Calculated properties

TaMo2Se6 in Cm, No. 8; rVV10; volume: 21.7 Å³/atom
TiTaCu (100) in P4/nmm, No. 129, 4.8 Å film; HSE06 (remark: doubtful: it includes the strain energy of another functional's geometry); surface energy: 2.26 J/m2
Sr3Al2As4 in C2/m, No. 12; rMS-RPBEl (remark: doubtful: it includes the strain energy of another functional's geometry); formation energy: -0.94 eV/atom
AlIn2B3P3Sb3 in P31m, No. 157; HSE06; shear modulus (Hill average): 56.85 GPa; Young's modulus (Hill average): 139.4 GPa; energy of mixing from InBPSb and AlBPSb in the P3m1 structure: -5.121 meV/atom; Poisson's ratio (Hill average): 0.226; Vickers hardness (empirical estimate): 8.585 GPa; longitudinal speed of sound in a polycrystal: 5.685 km/s
Sb2Te2SeS in P-1, No. 2; PET-OMAD-S+D3(BJ) (machine-learned potential); volume: 25.9 Å³/atom
BaIrSO in P2_1/m, No. 11; PBEsol; volume: 20.0 Å³/atom
Sr3Ga2As4 in C2/c, No. 15, neutral Ga vacancy (V_Ga), 36-atom cell, from the pure elements; PBEsol; formation energy: 2.74 eV
Ga3Al3As4Sb2 in Pmm2, No. 25, neutral Al self-interstitial (Al_i), 24-atom cell, from the pure elements; r²SCAN-L; formation energy: 2.92 eV
MgIrP (010) in P2_1/c, No. 14, 5.2 Å film; r2SCAN; surface energy: 1.45 J/m2
Ca2MgTe2S in Immm; r2SCAN; formation energy: -1.73 eV/atom
Sc6ZnGeN8 in P-42m, No. 111, substitutional C impurity at the N site (C_N) (next to 1 Ge and 3 Sc), 1 in 16; PBEsol; net spin moment of the cell: 1 μB; largest spin moment on one atom: 0.436 μB
Mo2CuAl9 in P312, No. 149, neutral Mo vacancy (V_Mo) (next to 12 Al), 36-atom cell, from the pure elements; PBEsol; formation energy: 2.88 eV